First-principles data

Formula; Case; Method; Calculated band gap [eV]
As4P3I3; nanosheet, +4% biaxial strain in its plane; PBE; 0.3